{"compound": "BeInAlSeS3", "space_group": "P1, No. 1", "method": "r2SCAN+rVV10", "me* [mₑ]": 0.27}
{"compound": "CaZn3O4", "space_group": "R-3m", "method": "DFT (PBEsol)", "me* [mₑ]": 0.25}
{"compound": "PtClBr3", "space_group": "Cc", "method": "r2SCAN+D3(BJ)", "me* [mₑ]": 2.15}
{"compound": "Sr2TlInCl2Br4", "space_group": "Pm, No. 6", "method": "vdW-DF3-opt1", "me* [mₑ]": 0.88}
{"compound": "Lu2Sn2O7", "space_group": "C2/m", "method": "HISS", "me* [mₑ]": 0.42}
{"compound": "Y2ScNa3O6", "space_group": "C2/m, No. 12", "method": "vdW-DF2", "remark": "doubtful", "me* [mₑ]": 1.11}
{"compound": "Na2YInO4", "space_group": "P2/m, No. 10", "method": "WC", "me* [mₑ]": 0.31}
{"compound": "KAlS2", "space_group": "I-4m2", "method": "rMGGAC", "me* [mₑ]": 0.44}
{"compound": "RbLi2As", "space_group": "R-3m, No. 166", "method": "DFT (r2SCAN)", "me* [mₑ]": 0.23}
{"compound": "BaCaHf2O6", "space_group": "Imm2, No. 44", "method": "DFT (PBEsol)", "me* [mₑ]": 0.80}
{"compound": "PbZn3S4", "space_group": "P-43m, No. 215", "method": "optB88-vdW", "me* [mₑ]": 0.31}
{"compound": "Sb2OSe2", "space_group": "Cmc21, No. 36", "method": "DFT (PBEsol)", "me* [mₑ]": 0.26}
{"compound": "RbMgAs", "space_group": "P4/nmm, No. 129", "method": "TASK", "me* [mₑ]": 0.34}
{"compound": "Rb2AuCuSe2", "space_group": "C2/m, No. 12", "method": "DFT (PBEsol)", "me* [mₑ]": 0.32}
{"compound": "ordered AlAs0.2Sb0.8", "space_group": "Cm, No. 8", "method": "DFT (r2SCAN)", "me* [mₑ]": 0.33}
{"compound": "CdZn4S3Se2", "space_group": "R3m, No. 160", "method": "hybrid DFT (HSE06)", "me* [mₑ]": 0.17}